According to optB86b-vdW, PbGe3 in R3m has a calculated band gap of 0.00 eV.